TASK run on ordinary Si-Si bond with 2 additional fluorine atoms close to the interface between SiO2 and Si0.75Ge0.25(001) coherently strained to Si, distance from interface 1 into the Si0.75Ge0.25: 1.5 Å (remark: one site in one model; one charge is only metastable; includes a wider rearrangement of the stack; its depth differs with its charge; the same calculation in HSE06 missed its lab check) finished: transition level above valence band of Si0.75Ge0.25 (+2/0) = -0.67 eV, transition level above valence band of Si0.75Ge0.25 (+1/0) = -1.10 eV
r²SCAN run on near-interface germanium interstitial in HfO2/SiO2/strained Si0.75Ge0.25(001) (lattice-matched in plane to Si), 0.3 Å into the Si0.75Ge0.25 from interface 4, the lower (001) face of Si0.75Ge0.25 against SiO2, bonded to 3 Ge + 2 Si at charge +2, bonded to 1 Ge + 1 H + 1 Si at charge -1 (remark: one site in one model; one charge is only metastable; the same calculation in HSE06 missed its lab check) finished: transition level above valence band of Si0.75Ge0.25 (+2/+1) = -0.22 eV
TASK run on N on Si's site near the interface of pseudomorphic Si0.75Ge0.25 on Si(001), 2.4 Å into the Si from interface 1, at a site bonded to 4 Si (remark: one site in one model; the same calculation in HSE06 missed its lab check) finished: transition level above valence band of Si0.75Ge0.25 (0/-1) = 0.53 eV